Within r2SCAN molecular dynamics, the recoil ejection of Se from the surface of monolayer WSe₂ (initial kinetic energy 7.022 eV on the highest Se atom (Se-W bonds to the surface: 3), velocity 50° from the outward normal at a random open azimuth, 1.51 nm² cell, 0 K, one trajectory) is found to have a kinetic energy of Se along the surface normal at t = 21.75 fs of 1.84 eV, a kinetic energy of Se along the surface normal at t = 52.2 fs of 0.83 eV, a kinetic energy of Se along the surface normal at t = 91.16 fs of 0.67 eV, a kinetic energy of Se along the surface normal at t = 127.16 fs of 0.57 eV, a kinetic energy of Se along the surface normal at t = 175.16 fs of 0.50 eV and a kinetic energy of Se along the surface normal at t = 217.16 fs of 0.44 eV.